crystal & space group & system & method & remark & result \\
\hline
Ni$_2$AsBi & P$\bar{6}$m2 & (11$\bar{2}$0) surface, t$_{film}$ = 5.7 Å & DFT-PBEsol & - & average DOS within approximately ±0.2 eV of the Fermi level 0.768 states/eV per atom \\
Sn$_4$GeSi$_3$ & Pmm2 & - & DFT (LDA) & doubtful: it includes the strain energy of another functional's geometry & E$_{form}$ 0.1 eV atom⁻¹ \\